DFT results

compound  space group  theory  remark  ΔH_f [eV atom⁻¹]
Al3P2As  P3m1  PBE+D3(BJ)  doubtful: it includes the strain energy of another functional's geometry  -0.52
NiPt2Os  No. 123  GGA-PBE  doubtful: it includes the strain energy of another functional's geometry  0.20